DFT results

Compound, System, Theory, Remark, Smallest interatomic distance between non-bonded adsorbate O and surface H atoms [Å]
"W(CO)6 adsorbed on θ-TaN(0001), with a full layer of NH in the places of the next N", "coverage 1.12 per nm², intact", r2SCAN+rVV10, an idealized termination, 2.45